RbCoBiCl₆ (space group P312), no spin; DFT (LDA) (remark: doubtful: the cells may be in different spin or electronic states, so their differences needn't come from the stated change); calculated band gap: 0.00 eV
Sc₅Hf₃C₈ (space group R3̄m); DFT-PBEsol (remark: without LO-TO splitting); highest zone-center phonon frequency: 613 cm-1
Ga₃Al₃Sb₂PAs₃ (space group Cm), +3% uniaxial strain along [100], other dimensions held; DFT-r2SCAN; mean electron effective mass: 0.22 m_e
Co4Pd3Ni2 (space group C2/m); PET-OMat-S (machine-learned potential); volume: 12.5 Å³/atom
Hf3Nb3Pt2 (space group Pmm2), -4.5% uniaxial strain along [010]; DFT-r2SCAN; volume: 17.8 Å³/atom
FeSi (space group Pm-3m), +0.5% biaxial strain in the (111) plane; r2SCAN+rVV10; energy relative to the unstrained cell: 0.652 meV/atom; mean in-plane stress, positive in tension: 2.069 GPa
Fe5Co6Ga (space group Cmmm); PBEsol+DMFT; largest lasting moment of a d shell in the paramagnet: 2.429 μB; largest instantaneous moment of a d shell: 2.684 μB
BaErP₂O₈ (space group P3̄m1); DFT-PBEsol; volume: 15.6 Å³/atom